[SevenNet-0+D3(BJ) (machine-learned potential)] ScCu3Al2O6 in C2/m: heat of formation = -2.2 eV per atom
[PBE] MoReS3Se in P3m1 (remark: doubtful: it includes the strain energy of another functional's geometry): heat of formation = -0.5 eV per atom